Simulation summary

With r2SCAN+D3(BJ), we obtain for Cu2 S3 Si1 in Cmc2₁, no. 36 (under biaxial strain of +2.25% in the (010) plane) an ε∞ (isotropic average) of 7.917 and a n_avg (long-wavelength limit, mean over directions) of 2.814.

Calculations on Rb2 S1 Sb2 Se1 Te2 in P1, no. 1 with DFT (PBEsol) (remark: doubtful) yield an ε∞ (isotropic average) of 7.702 and a n_avg (long-wavelength limit, mean over directions) of 2.775.